DFT results

With r²SCAN+rVV10, we obtain for the band of the twist of SiH2 bonded to Cl and Si (one mode per cell) at the reacting site after the step SiH3Cl(g) → SiH2Cl* + H* (at the two atoms of one dimer (bare Si and bare Si)) on clean, 2×1-reconstructed (001) face of silicon (lateral cell size 2.4 nm²) (remark: not checked against measurements; this method's intensities are noisy on Si and Ge, and weak ones by twofold or more; the product may have lower forms) an integrated IR absorption intensity per cell, polarised along the surface normal of 0.0 km/mol. With rev-vdW-DF2, we obtain for the band of the antisymmetric N-H stretch of weakly hydrogen-bonded NH2 bonded to Al (6 modes per cell) at the reacting site before the step N-H* + HfCl4 → N-HfCl3* + HCl on (10-10) surface of AlN with one NH2 group bonded to each outermost aluminum and one hydrogen atom to each outermost nitrogen (lateral cell size 0.9 nm²) (remark: not checked against measurements) an integrated IR absorption intensity per cell, polarised along the surface normal of 2.0 km/mol. With rev-vdW-DF2, we obtain for the band of the Hf-F stretch of F bonded to Hf (mixed with the antisymmetric Hf-O stretch of O bonded to three Hf; one mode per cell) on amorphous HfO2 slab bearing 6.7 F atoms per nm² of surface (lateral cell size 1.2 nm²) (remark: not checked against measurements; one small patch, and a learned potential made the glass) an integrated IR absorption intensity per cell, polarised along the surface normal of 140 km/mol. With r²SCAN+rVV10, we obtain for the band of the O-H stretch of weakly hydrogen-bonded OH bonded to Si (4 modes per cell) at the reacting site before the step O-H* + MoOCl4 → O-MoOCl3* + HCl on α-cristobalite SiO2(101) with a single-silanol density of 4.9 nm⁻² (lateral cell size 1.6 nm²) (remark: not checked against measurements) an integrated IR absorption intensity per cell, polarised along the surface normal of 70 km/mol. Calculations on the band of the bend of SiH bonded to two Cl and Ge (the higher in wavenumber of 2 such; one mode per cell) at the reacting site after the step SiH2Cl2(g) → SiHCl2* + H* (at two bonded surface atoms (bare Ge and bare Ge)) on otherwise H-terminated Ge(110) (lateral cell size 1.4 nm²) with r²SCAN+rVV10 (remark: not checked against measurements; this method's intensities are noisy on Si and Ge, and weak ones by twofold or more; the product may have lower forms) yield an integrated IR absorption intensity per cell, polarised along the surface normal of 0.0 km/mol. Calculations on the band of the bend of NH bonded to two Si (mixed with the antisymmetric Si-N stretch of NH bonded to two Si; the higher in wavenumber of 2 such; 9 modes per cell) on β-Si3N4(0001) with OH and NH coverages of 6.0 and 6.0 nm⁻² (lateral cell size 1.5 nm²) with rev-vdW-DF2 (remark: not checked against measurements) yield an integrated IR absorption intensity per cell, polarised along the surface normal of 200 km/mol. Calculations on the band of the symmetric N-H stretch of NH2 bonded to Si (2 modes per cell) on NH2/OH/NH-terminated amorphous Si2N2O (1.7, 3.4 and 3.4 groups/nm², respectively) (lateral cell size 1.2 nm²) with rev-vdW-DF2 (remark: not checked against measurements; one small patch, and a learned potential made the glass) yield an integrated IR absorption intensity per cell, polarised along the surface normal of 16 km/mol. Calculations on the band of the Al-O stretch of OH bonded to Al (the highest in wavenumber of 3 such; one mode per cell) on amorphous Al2O3 surface with 7.2 OH groups per nm² (lateral cell size 1.1 nm²) with r²SCAN+rVV10 (remark: not checked against measurements; one small patch, and a learned potential made the glass) yield an integrated IR absorption intensity per cell, polarised along the surface normal of 49 km/mol.